First-principles data

formula & symmetry & system & method & remark & ΔE$_{f}$ [eV atom⁻¹] \\
\hline
Ge$_{2}$NiPd & Pmn2$_{1}$, #31 & (2+2) SL & vdW-DF-cx & - & -0.41 \\
HfO$_{3}$Pb & P4mm, #99 & - & WC & doubtful: it includes the strain energy of another functional's geometry & -2.76 \\
GaPV$_{2}$ & P6$_{3}$/mmc, #194 & - & SCAN & doubtful: it includes the strain energy of another functional's geometry & -0.44 \\
CoPZr$_{2}$ & P2$_{1}$/m, #11 & - & PBE & - & -0.96 \\